DFT results

crystal; symmetry; method; result
Co2P; Pm, #6; DFT-r2SCAN; DOS(EF) 0.16 per eV per atom
MoTlLiO4; Cm, #8; r2SCAN shifted to the HSE06 gap; "threshold energy for direct absorption of 1 per micrometer 5.07 eV; calculated absorption threshold measured from the band-gap energy 0.36 eV; threshold energy for direct absorption of 10 per micrometer 5.16 eV; linear absorption coefficient (direct transitions, 589 nm) 0.00 per μm; theoretical maximum power conversion efficiency of a 0.5 μm thick solar cell from direct absorption 0.0 %"